Calculated properties

gas-phase ion-pair formation e⁻ + Me2S2 → SMe⁺ + SMe⁻ + e⁻, parent molecule: dimethyl disulfide; r2SCAN-D4//ωB97X-D3(BJ) (remark: not checked against measurements); thermochemical threshold at 0 K: 10.01 eV
isolated slab with 8 metal-atom layers built from bulk P42/nmc ZrO$_2$ in the (112) orientation, each surface loses 1 O per 37 Å² cell and gains 2 Cl per O lost, hkl referred to a 3.6 × 3.6 × 5.2 Å cell; one-shot HSE06 on r2SCAN+rVV10 orbitals and geometries (remark: this method missed its lab check; it may have no barrier to the lower form; only metastable; the k-mesh can miss a band edge); ionization energy from the bulk VBM averaged over both surfaces: 9.89 eV